* Rb₂NaRhH₆ in P3̄m1: BLYP ΔH_f -0.35 eV/atom
* Y₂PdAg in Fm3̄m: r2SCAN ΔH_f -0.62 eV/atom
* Mg₄N₂BrI in R3̄m: r2SCAN+SOC ΔH_f -0.99 eV/atom
* Ge₅C₃ in P4̄m2: r2SCAN ΔH_f 1.10 eV/atom
* K₃RbBr₄ in Cmmm: PBEsol ΔH_f -1.85 eV/atom
* CoAl₅ in P4/mmm: HSE06 (remark: doubtful: it includes the strain energy of another functional's geometry) ΔH_f -0.13 eV/atom
* LiHg₂TlSe₂S₂ in C2: r2SCAN ΔH_f -0.50 eV/atom
* Sr₈N₄Se in F4̄3m: PBEsol+D3(BJ) (remark: doubtful: it includes the strain energy of another functional's geometry) ΔH_f -0.85 eV/atom